With DFT (r2SCAN), we obtain for Mg2C (Fm-3m) a volume of 13.3 Å³/atom.